First-principles data

Q: What does PBEsol on HSE06 geometries give for the N_i–B_Al pair in wurtzite AlN (space group P63mc, #186) (charge +1, spin 1, about Cs symmetry, nucleus: Al with 4 N at 1.84 to 2.02 Å, 2.02 Å from the atom with the most spin) (remark: the ground state is unsure)?
A: The e²qQ/h of ²⁷Al is 18.3 MHz and the atomic spin population (Voronoi partitioning) is 0.028 electrons.

Task: estimate the HSE06 result for Hf on Al's site next to Mg on Al's site in α-Al2O3 (space group R-3c) (charge -1, spin 1/2, about C3 symmetry, nucleus: Al with 6 O at 1.85 to 1.98 Å, 5.07 Å from the atom with the most spin, mean of 3 alike).
Answer: e²qQ/h of ²⁷Al 2.44 MHz, asymmetry parameter η 0.12 and atomic spin population (Voronoi partitioning) 0.001 electrons